Simulation summary

[MACE-MPA-0+D3(BJ) (machine-learned potential)] Ga5As3Sb2 (space group No. 160): formation energy = -0.20 eV/atom
[GGA-PBE] PtCu3Al (space group R3m): formation energy = -0.12 eV/atom
[GGA-PBEsol] ZnCdB4H16 (space group No. 35): formation energy = -0.02 eV/atom
[GGA-PBE] TaWGe2 (space group No. 123): formation energy = 0.50 eV/atom